At the DFT (r2SCAN) level, AgGa3 [R-3m] shows a K_0 of 73 GPa.

According to DFT-PBEsol, Cu3Au-type Ni3Sn has a K_0 of 191 GPa.

At the r2SCAN+rVV10 level, CuBTe2 [I-42d] shows a K_0 of 79 GPa.

According to DFT (r2SCAN), Hf4C3S [P63/mmc] has a K_0 of 207 GPa.

According to DFT (r2SCAN), Zr2Os3Sb2 [R3m] has a K_0 of 197 GPa.

At the DFT (r2SCAN) level, CaHf2N3 [Pnma] shows a K_0 of 209 GPa.

At the r2SCAN+U level, MgNiP2O7 [P1] shows a K_0 of 119 GPa.

According to DFT (r2SCAN), LuHfN2 [R-3m] has a K_0 of 236 GPa.